First-principles data

compound & case & method & remark & result \\
\hline
amorphous In-Ga-Zn oxide (In:Ga:Zn = 3:1:1) & O atom (neighbours In at 2.16 Å (which has 6 O), In at 2.16 Å (4 O), In at 2.19 Å (5 O), In at 2.34 Å (6 O); 3.25 Å from the defect) at an O vacancy (charge +1; the missing O was bonded to 1 In and 3 Zn; nearest metals In at 2.1 Å, Zn at 2.2 Å, Zn at 2.5 Å, Zn at 2.7 Å and Zn at 3.3 Å) & LAK on r²SCAN geometries & a learned potential made the glass; it may ionize in a larger cell; this form is never the stable one in HSE06 & site-projected s spin magnetisation (PAW sphere) 0.008 electrons; p-projected spin density integrated over the atomic PAW sphere 0.040 electrons \\
gas-phase ion-pair dissociation e⁻ + SnBrI → SnI⁺ + Br⁻ + e⁻ & - & B2GP-PLYP-D3(BJ)//ωB97X-D3(BJ) & not checked against measurements & thermochemical reaction threshold ΔE(0 K) 7.00 eV \\